Computed values

| compound | symmetry | functional | modulus of rigidity (Hill average) [GPa] | Young's modulus (Voigt–Reuss–Hill average) [GPa] | second-order elastic constant C11 [GPa] | second-order elastic constant C12 [GPa] | second-order elastic constant C13 [GPa] | second-order elastic constant C33 [GPa] |
|---|---|---|---|---|---|---|---|---|
| GeO6SnZn2 | No. 146 | SevenNet-l3i5+D3(BJ) (machine-learned potential) | 82.58 | 216.0 | 329.3 | 153.1 | 118.7 | 263.9 |